Simulation summary

compound & space group & system & method & remark & result \\
\hline
clean NiSi(010) slab (Miller indices referred to the Pnma cell with b shortest) & - & Al atom (bonded to 3 Cl, and to Si of the surface) of intact adsorbed AlCl3, adsorbate coverage of 0.89 per nm² & RPBE ΔSCF on r²SCAN+rVV10 geometries & not checked against measurements; the thin slab distorts; the surface is metastable, as it has a lower form & ΔBE(Al 2p3/2) vs. Al bonded to 3 Cl in gas-phase AlCl3, after adding the work function Φ of the adsorbate-free surface -3.79 eV \\
the reaction NH3* → NH2* + H* on Ir(111) precovered with 3.1 acac per nm² & - & 1.61 nm² cell, acac: acetylacetonate & harmonic transition-state theory on optB88-vdW//rev-vdW-DF2 & the same calculation in rev-vdW-DF2 missed its lab check on clean surfaces' barriers; the layer has a lower arrangement that the search missed; the layer rearranges into a lower form than its reference; the search may have missed a lower arrangement of the layer & log₁₀ of the reaction probability per gas-surface collision at 300 °C, without blocking by the layer -6.9 \\
monoclinic HfO2 & P21/c & Si on Hf's site next to a vacancy of O, charge +1, spin 1/2, on the O site with 3 Hf at a mean 2.08 Å, about C1 symmetry, nucleus: O with 1 Si at 1.72 Å and 3 Hf at 2.23 to 2.58 Å, 3.86 Å from the atom with the most spin & HSE & this charge is never the stable one & isotropic hyperfine parameter a for ¹⁷O -20.8 MHz; ¹⁷O axial hyperfine parameter b with A∥ = a + 2b -4.31 MHz; e²qQ/h for ¹⁷O -4.02 MHz; asymmetry parameter of the electric-field-gradient (EFG) tensor 0.46; atomic spin population (Voronoi partitioning) 0.071 electrons; s-orbital spin population in the atom's PAW sphere 0.002 electrons \\
InGaZnO4 quenched into the amorphous state at 3 K ps⁻¹ & - & In atom (bonded to 5 O; 3.44 Å from the defect) at an O vacancy holding two H (charge 0; as two H on metals; the missing O was bonded to 3 In and 1 Zn; nearest metals Zn at 1.9 Å, In at 2.2 Å, In at 2.2 Å, In at 2.3 Å and Ga at 3.1 Å) & r²SCAN & such values missed their lab check, which had only other elements; a learned potential made the glass & C_Q(¹¹⁵In) 135 MHz; EFG tensor asymmetry 0.36 \\
Ti(NH2)F3* → Ti(NH)F3* + H* on N/Ti-terminated TiN(100) & - & - & RPBE//rev-vdW-DF2 & this method puts whole depositions too far uphill & reaction energy at infinite separation of the adsorbed species 0.90 eV \\
dissociative attachment process e + RhFCl2 → F⁻ + RhCl2 in the gas phase & - & - & CCSD(T)//ωB97X-D3(BJ) & not checked against measurements & thermodynamic threshold energy at 0 K -0.44 eV \\
gaseous ZnEtI & - & name: ethyliodozinc & B2GP-PLYP-D3(BJ)//ωB97X-D3(BJ) & not checked against measurements & AIE 9.08 eV; adiabatic electron affinity 0.39 eV \\
α-cristobalite SiO2(101) surface with a single-silanol density of 4.9 nm⁻² & - & reaction O-Mo(NtBu)2(NMe2)* + H2O → O-Mo(NtBu)2(OH)* + HNMe2 (co-reactant's ligand exchange; following O-H* + Mo(NtBu)2(NMe2)2 → O-Mo(NtBu)2(NMe2)* + HNMe2; the grafted Mo is bonded to one O of the surface), 1.63 nm² surface cell & ωB97M-V//r²SCAN+rVV10 & not checked against measurements & reactant adsorption energy (negative if bound) -0.66 eV; reaction energy from separated reactants to separated products 0.02 eV; E_rxn at the most stable site found (separated products vs. separated reactants) -0.05 eV; reaction energy to the adsorbed product state, referenced to the separated reactants, before desorption -0.83 eV; energy required to desorb the gaseous product 0.85 eV \\
isolated Mn adatom on the bare AlN(10-10) surface & - & unreacted on the surface & rev-vdW-DF2 & the same calculation in r2SCAN+rVV10 missed its lab check & binding energy relative to the free atom (positive = bound) 2.10 eV \\
amorphous phase of In-Ga-Zn-O with 4:2:3 cation stoichiometry & - & O atom (of a hydroxyl; neighbours Ga at 1.89 Å (which has 5 O), Zn at 1.93 Å (4 O); H at 0.995 Å; 0.99 Å from the defect) at interstitial H (charge +1; as a hydroxyl; nearest metals Ga at 2.3 Å, Zn at 2.4 Å, Ga at 2.8 Å, In at 3.1 Å and Zn at 3.2 Å) & r²SCAN ΔSCF & a learned potential made the glass; without the cell's charged background, about 0.2 eV higher per unit of positive charge & O 1s BE shift vs. mean O BE of the defect-free film 1.48 eV \\
borosilicate glass with four B for every 15 Si, containing one interstitial Al atom & - & electron chemical potential at midgap & r²SCAN+rVV10 on r²SCAN geometries & not checked against measurements; the glass is a bond-switching model & equilibrium charge state 1 e \\
SiH3SiH2 adsorbed on Rh(111) already carrying 4.0 Cl adatoms per square nanometre & - & surface cell area 1.01 nm² & rev-vdW-DF2 & a bond is so stretched that an adsorbate may be little more than its pieces; an adsorbed state may be short-lived & net charge of the adsorbed species by Bader analysis 1.47 e; work-function difference between the surface with and without the adsorbate -0.20 eV; highest harmonic vibrational frequency of the adsorbate 2135 1/cm \\
β-trisilicon tetranitride & P63/m, no. 176 & substitutional Sn impurity at the Si site, overall spin moment 0 μB when the defect charge is 0, 1 μB when it is -1 & DD-r²SCAN & one charge is never the lowest (negative U); such barriers missed their lab check, and real ones can be far lower & classical activation energy for electron capture at charge 0, from the CC diagram 0.00 eV; Marcus activation energy for electron capture by the defect in charge state 0 0.02 eV \\
the reaction SiH2Cl2* → SiH2Cl* + Cl* on Si-terminated Mo5Si3(110) & - & - & rev-vdW-DF2 & not checked against measurements & reaction energy at infinite separation of the adsorbed species -0.91 eV \\
bare (100)-oriented copper surface & - & ordered monolayer of the phosphonic acid C2H7O3P (R-PO(OH)2 → RPO3H* + ½ H2, R = ethyl), 5.26 molecules per square nanometre, with 2 in the computational cell & BEEF-vdW on rev-vdW-DF2 geometries & not checked against measurements; a proton has passed between the heads, so the equation gives their average form & ΔE_rxn per molecule (vs uncoated surface + gas, negative if favourable) -1.26 eV \\
amorphous phase of In-Ga-Zn-O with 2:1:1 cation stoichiometry & - & O atom (neighbours Zn at 1.99 Å (which has 4 O), Ga at 2.03 Å (5 O), In at 2.13 Å (5 O), In at 2.15 Å (5 O)), defect-free, melt-quenched sample 1 & r²SCAN ΔSCF & not checked against measurements; a learned potential made the glass & O 1s BE shift vs. mean O BE of the defect-free film 0.43 eV \\
porous organosilicate glass (SiCOH) with a CH3:Si ratio of 2:3 (Si27C18O45H54 model) & - & one NH3 molecule, in the limiting constriction of one cell, whose centre lies 1.95 Å from the nearest atom of the undistorted network, shortest contact 2.35 Å for H···H & r²SCAN on r²SCAN+rVV10 geometries & not checked against measurements; the glass is a bond-switching model; what the saddle joins is unconfirmed; one of the path's saddles is unconfirmed, so the barrier may be too low; a lower path may be missing & permeation energy barrier ΔE_perm (top of the easiest pathway through the glass, with the free gas as zero) -0.05 eV; diffusion barrier (highest point on the lowest-barrier path through the glass, relative to the lowest-energy site) 0.17 eV \\
elemental ruthenium (Ru) & P63/mmc, no. 194 & decohesion at a (0001) layer of scandium atoms substituting for ruthenium, Γ_Sc = 3.95 nm⁻² (1 per 4 primitive 2D cells), cell charge q = 0, cleaved between atomic planes spaced by 2.13 Å & r²SCAN+rVV10 on r²SCAN geometries & the same calculation in r2SCAN missed its lab check & change in relaxed work of separation per Sc atom (bulk-to-surface segregation energy, negative if embrittling) -1.26 eV; relaxed (W_sep − W_sep,pure)/W_sep,pure -12.2 % \\
gas-phase dissociative ionization e⁻ + Mo(EtCp)H2 → MoH2⁺ (rearranged) + EtCp + 2 e⁻ & - & - & ωB97M-V//ωB97X-D3(BJ) & not checked against measurements & thermodynamic threshold energy at 0 K 10.49 eV \\
amorphous phase of In-Ga-Zn-O with 1:2:1 cation stoichiometry & - & Ga atom (neighbours O at 1.85, 1.86 and 1.92 Å; nearest metal Zn at 2.85 Å; 1.82 Å from the defect) with the most spin in its sphere at an O vacancy (charge +1; the missing O was bonded to 2 Ga and 1 Zn; nearest metals Zn at 1.8 Å, Ga at 1.8 Å, Ga at 2.9 Å, Ga at 3.2 Å and Ga at 3.2 Å) & LAK on r²SCAN geometries & not checked against measurements; a learned potential made the glass; the isotropic part lacks core polarization; this form is never the stable one in HSE06 & isotropic component of the ⁶⁹Ga hyperfine coupling tensor 2254 MHz; ⁶⁹Ga principal hyperfine coupling (smallest in magnitude) 2173 MHz; ⁶⁹Ga hyperfine principal value (intermediate in magnitude) 2173 MHz; ⁶⁹Ga hyperfine principal value (largest in magnitude) 2415 MHz \\
wurtzite AlN with B on 8.33% of the cation sites & - & (0001) film at +3% biaxial strain, one quasi-random Al44B4N48 cell & GGA-PBEsol & not checked against measurements & static relative permittivity ε_r normal to c at constant strain 9.38; static dielectric tensor component ε_33 at fixed strain 10.89 \\
c-elemental silicon & - & complex of a Fe interstitial defect and substitutional Ga, charge +1, spin 2, about Cs symmetry, nucleus: Si with 4 Si at 2.36 to 2.40 Å and 1 Fe at 2.89 Å, 2.89 Å from the atom with the most spin, mean of 2 alike & DD-PBE0 on HSE06 geometries & the isotropic part lacks core polarization & Si-29 contact hyperfine constant -5.40 MHz; ²⁹Si anisotropic hyperfine parameter b (with A∥ = a + 2b) -0.50 MHz \\
(111)-oriented CoSi2 with a bare surface ending in the atomic planes Si, Co, Si & - & C atom (bonded to H, N and C; one of 2 alike) of intact adsorbed pyridine, adsorbate coverage of 0.91 per nm² & RPBE ΔSCF on r²SCAN+rVV10 geometries & not checked against measurements & core-level C 1s binding-energy shift (relative to C bonded to H, N and C in gaseous pyridine, after adding the adsorbate-free surface's work function) -1.09 eV \\
monoclinic (P21/c) HfO2 with Mg on 6.25% of the cation sites and Ta on 12.5% of the cation sites & - & stress-free, one quasi-random Hf26Ta4Mg2O64 cell & r²SCAN & not checked against measurements & average ion-clamped dielectric constant ε_∞ 4.59 \\
amorphous In-Zn oxide (In:Zn = 1:5) & - & O atom (bonded to 1 In and 3 Zn; to 2 In and 2 Zn without the defect; 1.81 Å from the defect) at an O vacancy (charge +2; the missing O was bonded to 4 Zn; nearest metals Zn at 1.7 Å, Zn at 2.1 Å, Zn at 2.9 Å, Zn at 2.9 Å and Zn at 3.0 Å) & r²SCAN & such values missed their lab check; a learned potential made the glass & ¹⁷O quadrupolar coupling constant C_Q 3.90 MHz; EFG tensor asymmetry 0.64 \\
the gas-phase dissociation Ga(allyl)3 → Ga(allyl)2 + allyl & - & - & B2GP-PLYP-D3(BJ)//ωB97X-D3(BJ) & not checked against measurements & 0 K bond dissociation energy 2.48 eV \\
cobalt metal (Co) & P63/mmc, no. 194 & decohesion at a (0001) layer of titanium atoms substituting for cobalt, Γ_Ti = 4.78 nm⁻² (1 per 4 primitive 2D cells), cell charge q = 0, cleaved between atomic planes spaced by 1.98 Å & RPBE on rescaled PBEsol geometries & not checked against measurements & change in unrelaxed cleavage energy per Ti atom with respect to the pristine crystal 0.02 eV; ideal cleavage strength (rigid separation, estimated at the opening where the PBEsol stress peaks) 28.0 GPa; relative shift of the maximum traction from the pure-crystal value, estimated at the opening of maximum traction in PBEsol -3.1 % \\
SiGe (F-43m) with Al on 3.7% of the Si sites (8.7×10²⁰ cm⁻³) & - & ordered alloy, periodic array of neutral dopants, at the undoped r2SCAN lattice, no spin-orbit coupling & TASK on r²SCAN geometries & not checked against measurements & L-valley offset from the conduction band edge in the undoped material 0.541 eV; doping shift ΔE_L − ΔE_c of the CB valley at L relative to the band edge 0.012 eV \\
isolated neutral Al–Ba diatomic system & - & lowest unrestricted SCF solution located & scalar-relativistic r²SCAN & - & expectation value of the S² operator with the atoms 0.25 Å apart 3.75; expectation value of the S² operator with the atoms 0.3 Å apart 3.75; expectation value of the S² operator with the atoms 0.35 Å apart 3.76; expectation value of the S² operator with the atoms 0.4 Å apart 3.76; expectation value of the S² operator with the atoms 0.45 Å apart 0.77; expectation value of the S² operator with the atoms 0.5 Å apart 3.76 \\
CHF3 adsorbed on bare rutile TiO2(110) & - & coverage 0.87 per nm², intact & r²SCAN+rVV10 & not checked against measurements; depends on the slab's thickness & adsorption energy E_ads (negative = exothermic) -0.67 eV \\
TaRhP & Pnma, no. 62 & r2SCAN cell and atomic positions, with c > a > b & r²SCAN + Boltzmann transport with a constant mean free path & this method missed its lab check & n_H(295 K) from the magnitude of the mean Hall coefficient 2.01 ×10²² cm⁻³; Hall mobility per nm of mean free path at 295 K 1.98 cm2/V·s \\
gas-phase dissociative ionization e⁻ + TiPhCl3 → TiCl3⁺ + Ph + 2 e⁻ & - & - & B2GP-PLYP-D3(BJ)//ωB97X-D3(BJ) & not checked against measurements & thermodynamic threshold energy at 0 K 11.69 eV \\